DFT results

Crystal & Case & Theory & Remark & Result \\
\hline
CF2C(O)O(a) → CFC(O)O(a) + F(a) on the Ru(0001) facet & - & RPBE//rev-vdW-DF2 & - & Ea from the adsorbed reactant 0.53 eV \\
O3(ads) → O2(ads) + O(ads) on Ir(111) at an O precoverage of 9.7 nm⁻² & cell cross-section 1.03 nm^2 & optB88-vdW//rev-vdW-DF2 & the same calculation in rev-vdW-DF2 missed its lab check on clean surfaces' barriers; the layer rearranges into a higher form than its reference, and a lower one may exist; it may split as it lands; the search may have missed a lower arrangement of the layer; the barrier may be too low, as DFT didn't follow the whole path & Ea from the adsorbed reactant 0.01 eV \\
the reaction Ru(tmm)(CO)3* → Ru(CO)3* + tmm* on Al-terminated RuAl(100) & tmm: trimethylenemethane & RPBE//rev-vdW-DF2 & DFT didn't follow the whole path & Ea from the adsorbed reactant 0.30 eV; transition-state level on the energy profile, with the gas-phase reactant as zero 0.05 eV \\
cleavage of oxygen from surface-bound MoOCl3, with MoCl3 and O both staying adsorbed, on tetragonal MoSi2(112) terminated by silicon & - & RPBE//rev-vdW-DF2 & the saddle has no imaginary mode on a rigid slab; it probably has a faster way to split & Ea from the adsorbed reactant 0.45 eV; transition-state level on the energy profile, with the gas-phase reactant as zero -0.97 eV \\
the reaction SiH* → H* + Si* on Cu(111) & - & r2SCAN+rVV10//rev-vdW-DF2 & the same calculation in rev-vdW-DF2 missed its lab check & Ea from the adsorbed reactant 0.49 eV \\
dissociation of adsorbed HCHO into HCO* and H* on Si-terminated NbSi2(10-12) & - & rev-vdW-DF2 & this method missed its lab check; the surface itself rearranges & Ea from the adsorbed reactant 1.11 eV; transition-state level on the energy profile, with the gas-phase reactant as zero -0.80 eV \\
decomposition of adsorbed AlH(CH3)I to adsorbed AlHI and adsorbed CH3 on Al-terminated θ-CuAl2(001) & - & rev-vdW-DF2 & this method missed its lab check & Ea from the adsorbed reactant 0.57 eV; transition-state level on the energy profile, with the gas-phase reactant as zero -1.31 eV \\
the reaction CH3F* → CH3* + F* on N/Ti-terminated TiN(100) & - & RPBE//rev-vdW-DF2 & - & Ea from the adsorbed reactant 0.63 eV; transition-state level on the energy profile, with the gas-phase reactant as zero 0.70 eV \\
the reaction CCN* → C2* + N* on Al/Co-terminated CoAl(110) & - & optB88-vdW//rev-vdW-DF2 & the same calculation in rev-vdW-DF2 missed its lab check & Ea from the adsorbed reactant 1.48 eV \\
Al(CH3)3Br* → Al(CH3)2Br* + CH3* on Al-terminated γ-TiAl(110) & - & r2SCAN+rVV10//rev-vdW-DF2 & the same calculation in rev-vdW-DF2 missed its lab check; the slab's lower magnetic state isn't used & Ea from the adsorbed reactant 0.69 eV \\
W(C2H4)Br(a) → W(C2H4)(a) + Br(a) on the W(110) facet & - & rev-vdW-DF2 & this method missed its lab check & Ea from the adsorbed reactant 0.47 eV \\
the reaction Ti(cyclo[CCHCHCHCHCH])(C6H6)* → Ti(C6H6)* + cyclo[CCHCHCHCHCH]* on Si-terminated C49-TiSi2(021) (axes a < c < b) & - & RPBE//rev-vdW-DF2 & - & Ea from the adsorbed reactant 0.27 eV \\
the reaction RhCp(CO)2* → Rh(cyclo[CCHCHCHCH])(CO)2* + H* on Rh(111) precovered with 10.2 O per nm² & 1.57 nm² cell & optB88-vdW//rev-vdW-DF2 & the same calculation in rev-vdW-DF2 missed its lab check on clean surfaces' barriers & Ea from the adsorbed reactant 1.81 eV; transition-state level on the energy profile, with the gas-phase reactant as zero -0.52 eV; difference in gas-referenced transition-state energy between the covered and clean surfaces (covered − clean) 1.91 eV \\
the reaction MoO2(NH3)* → MoO(NH3)* + O* on Mo/N-terminated β-Mo2N(001) & - & optB88-vdW//rev-vdW-DF2 & the same calculation in rev-vdW-DF2 missed its lab check & Ea from the adsorbed reactant 1.43 eV \\
dissociation of adsorbed AlCl2 into AlCl* and Cl* on Al-terminated Al3Ti(110) & - & RPBE//rev-vdW-DF2 & - & Ea from the adsorbed reactant 0.33 eV \\
BN(CH3)2(a) → N(CH3)2(a) + B(a) on the Mo(110) facet & - & optB88-vdW//rev-vdW-DF2 & the same calculation in rev-vdW-DF2 missed its lab check & Ea from the adsorbed reactant 1.39 eV \\